Computed values

- cubic perovskite CaF3Tl: PET-OMat-S (machine-learned potential) Voigt–Reuss–Hill shear modulus 23.70 GPa, VRH-averaged elastic modulus E 61.43 GPa, C11 101.0 GPa, C12 24.76 GPa, C44 17.08 GPa, VRH Poisson's ratio 0.296
- InBNP [P3m1]: PBEsol (remark: doubtful) Voigt–Reuss–Hill shear modulus 75.10 GPa, VRH-averaged elastic modulus E 190.3 GPa, C11 247.2 GPa, C12 74.54 GPa, C13 55.58 GPa, C33 372.8 GPa
- Ge11Sn3 [Cm]: PET-OMAD-S (machine-learned potential) Voigt–Reuss–Hill shear modulus 30.37 GPa, VRH-averaged elastic modulus E 77.21 GPa, VRH Poisson's ratio 0.271, empirical-model Hv 4.586 GPa, v_L (polycrystal) 4.215 km s⁻¹, v_t (polycrystal) 2.362 km s⁻¹
- Ge2InS5Sc [P3m1]: r2SCAN+rVV10 Voigt–Reuss–Hill shear modulus 13.74 GPa, VRH-averaged elastic modulus E 36.13 GPa, C11 91.13 GPa, C12 44.41 GPa, C13 18.93 GPa, C33 24.29 GPa